{"formula": "otherwise H-covered Si(110)", "case": "reaction Ga(CH3)3(g) → Ga(CH3)2* + CH3* (dissociative adsorption) at two top atoms that surface each other across a trough (bare Si and bare Si), 1.25 nm² cell", "xc": "rev-vdW-DF2//r2SCAN+rVV10", "remark": "not checked against measurements", "adsorption energy before reaction (negative if bound) [eV]": -0.42, "reaction energy (from the separated reactants to the product) [eV]": -2.80}